Formula & Space group & System & Functional & Remark & Result \\
\hline
orthorhombic FeCo$_2$Ni$_4$Au & Pmm2 & - & EAM (force field) & without LO-TO splitting & highest phonon wavenumber at q = 0 (without LO–TO splitting) 289 1/cm \\
cubic Cr$_3$CuZn$_4$ & Im-3m & - & PET-OMat-S (machine-learned potential) & - & ΔH$_f$ 0.2 eV atom⁻¹ \\
cubic potassium niobate (KNbO$_3$) & Pm-3m & at 6 GPa & HSE06@PBE & - & theoretical band-gap energy 3.5 eV \\
rhombohedral Zr$_3$Si$_3$N$_8$ & R3 & +0.8% uniaxial strain along [0001] & SevenNet-l3i5 (machine-learned potential) & - & atomic volume 12 Å^3/atom \\
CrV3O6 & R3 & - & PET-OMat-S (machine-learned potential) & - & atomic volume 11 Å^3/atom \\
tetragonal CsLiPb$_2$Br$_6$ & P4/mmm & - & PET-OMAD-S (machine-learned potential) & - & lowest ω$_{opt}$(Γ) (< 0 if imaginary) -159.9 1/cm \\
trigonal B$_3$NP$_2$ & P3m1 & -0.75% uniaxial strain along [11-20] & HSE06@PBE & - & theoretical band-gap energy 1.2 eV \\
orthorhombic nickel digermanide (NiGe$_2$) & Cmce & +2% biaxial strain in the (001) plane & DFT-PBEsol & - & atomic volume 15 Å^3/atom \\